Simulation summary

[SevenNet-l3i5 (machine-learned potential)] MgCd2ZnSe4 (#156): elastic modulus C44 = 13.87 GPa, ν_H = 0.347, polycrystalline P-wave velocity = 3.806 km/s, polycrystalline transverse sound velocity = 1.841 km/s, Θ_D (elastic) = 203.7 K
[DFT (PBEsol)] C15 NbCr2, niobium-site aluminum, 1 of 8 replaced: DOS within ~0.4 eV of E_F = 0.898 states/eV per atom
[DFT (r2SCAN)] ordered Mg2Si0.25Sn0.75 (#221), tin-site gallium, 1 of 6 replaced: substitutional energy = 0.50 eV
[PET-OMAD-S (machine-learned potential)] YAlGe (I4/mmm), La substituting for Y, 1 in 10: substitutional energy = 0.32 eV
[SG4] AgCu8 (10-11) surface (#148), 7.6 Å thick (remark: doubtful: it includes the strain energy of another functional's geometry): specific surface energy = 1.93 J/m^2
[HISS] MgPbSSe (11-20) surface (#187), 8.0 Å thick: calculated bandgap energy = 2.54 eV
[r2SCAN+D3(BJ)] Bi8Se5S (C2/m) (remark: doubtful: it includes the strain energy of another functional's geometry): formation energy per atom = -0.30 eV atom⁻¹
[DFT (PBEsol)] Gd3Ag3Si2Ge (#189): calculated bandgap energy = 0.00 eV
[HISS] Pt3Ni, film, in (100) orientation,, film thickness ~8 Å: calculated bandgap energy = 0.00 eV
[hybrid DFT (HSE06)] Ba3CrO5 (#140), neutral barium vacancy (8-fold site), 36-atom supercell (remark: doubtful): calculated largest E_g near the Fermi energy = 1.133 eV
[rev-vdW-DF2] Mg4ScSe5 (001) surface (#139), 13.7 Å thick: electron work function = 3.51 eV
[DFT (r2SCAN)] CaPtSn (#157): a-axis lattice constant = 7.388 Å, c lattice constant = 4.204 Å
[N12-SX] ThCuAsO (100) surface (#129), 3.9 Å thick: calculated min. direct gap = 0.360 eV
[DFT (r2SCAN)] PtNiCu3 (010) surface (#44), 5.3 Å thick: net magnetization = 0.13 μ_B/atom
[hybrid DFT (HSE06)] Nb13Rh3 (Amm2): DOS within ~0.4 eV of E_F = 0.631 states/eV per atom
[DFT (PBEsol)] Cu2InO4 (I41/a), neutral He interstitial, 28-atom cell: DOS within ~0.4 eV of E_F = 0.416 states/eV per atom, degree of spin polarisation around E_F = 11.59 %, net μ_spin per cell = 1.754 μB, largest local spin magnetic moment μ_spin = 0.321 μB
[r2SCAN+SOC] Ni6Zn2N (#123), zinc-site mercury, 1 of 8 replaced: substitutional energy = 1.07 eV
[r2SCAN+D3(BJ)] GeS2 (#137), germanium-site cobalt, 1 of 8 replaced (remark: doubtful: the moment doesn't fit the electron count, so bands are partly filled on this k-mesh): calculated HOMO-LUMO energy gap ΔE_HL = 0.000 eV
[vdW-DF3-opt2] ZrS (#129), zirconium-site magnesium, 1 of 16 replaced: DOS within ~0.4 eV of E_F = 0.564 states/eV per atom
[HSE06+D3(BJ)] Hf2ZrNbS8 (Pm), neutral S vacancy (site 1 of 8), 24-atom cell, from the pure elements (remark: doubtful: it includes the strain energy of another functional's geometry): formation enthalpy = 3.80 eV
[PBEsol+DMFT] CrRh3 (#221), chromium-site titanium, 1 of 8 replaced: maximum PM-phase persistent d-shell moment = 1.659 μB, max. instantaneous d moment = 2.635 μB
[optB88-vdW] Hf3Ge2 (P4/mbm), (101) surface, 6.5 Å film (remark: doubtful: it includes the strain energy of another functional's geometry): specific surface energy = 2.23 J/m^2
[HISS] AgCl (11-20) surface (#160), 4.2 Å thick: calculated min. direct gap = 4.099 eV [lab value: bulk AgCl (phase not stated): smallest direct gap = 5.46 eV (4.2 K, exciton peak plus binding energy, optical absorption)]
[BEEF-vdW] Y4Ge7 (#4), germanium-site antimony (site 2 of 7), 1 of 28 replaced (remark: doubtful: it includes the strain energy of another functional's geometry): substitutional energy = 0.34 eV
[hybrid DFT (HSE06)] HfZr2TiSi8 (#38), neutral zirconium vacancy, 36-site supercell, all Δμ = 0 relative to the elemental phases (remark: doubtful: it includes the strain energy of another functional's geometry): formation enthalpy = 3.97 eV
[PET-OMat-S (machine-learned potential)] ordered Ta0.75Nb0.25Au2 (#71): G_H = 65.54 GPa, E_VRH = 175.5 GPa, largest normal-mode wavenumber at the simulation cell's Brillouin-zone center = 182.4 cm^-1, ΔE_mix vs. P6/mmm NbAu2 and P6/mmm TaAu2 = 0.189 meV/atom, ν_H = 0.339, polycrystalline P-wave velocity = 3.917 km/s
[HSE06@PBE] HfSnO4 (#31), oxygen-site nitrogen (next to 2 Hf and 1 Sn), 6.25% N doping: calculated largest E_g near the Fermi energy = 2.367 eV, calculated HOMO-LUMO energy gap ΔE_HL = 2.367 eV, net μ_spin per cell = 1 μB, largest local spin magnetic moment μ_spin = 0.284 μB
[DFT (PBEsol)] cubic CsCdCl3, neutral cadmium vacancy, 40-site supercell, all Δμ = 0 relative to the elemental phases: formation enthalpy = 4.55 eV
[hybrid DFT (HSE06)] SrPtPd2As (#12), strontium-site calcium, 1 of 6 replaced: DOS within ~0.4 eV of E_F = 0.359 states/eV per atom
[hybrid DFT (HSE06)] Sr4Hf2Ti2O11 (#6): calculated bandgap energy = 0.00 eV
[DFT (PBEsol)] Nb2CSSe, neutral sulfur vacancy in a sheet, 35-atom supercell (remark: doubtful): electron work function = 4.99 eV
[HISS] FeTi2O5 (Cmcm): largest local spin magnetic moment μ_spin = 3.558 μB